First-principles data

According to r2SCAN+rVV10, hexagonal V₂AlC(0001) with an orthorhombic CuSe₂(010) overlayer has a work of interfacial separation of 3.90 J/m², a shortest nearest-neighbor distance across the interface of 2.39 Å and a ΔΦ (CuSe₂ relative to V₂AlC) of 0.317 eV.
According to r2SCAN, the ZrO₂–Fe₃Cd interface (remark: a learned potential made the glass) has a vacuum work function of the separated metal slab of 3.96 eV and a W_sep (unrelaxed) of 0.654 J/m².